ilmenite CdSnO3 (R-3) by PBE+D3 (remark: doubtful: it includes the strain energy of another functional's geometry) -> formation enthalpy -1.40 eV per atom
trigonal SrCd2As2(10-11) surface (P-3m1, #164), 3.4 Å film by PBEsol -> EA 3.19 eV